First-principles data

B2 NiMn (Pm-3m), +3% shear strain between [001] and [110] by PBEsol → net magnetization 2.2 μ_B/atom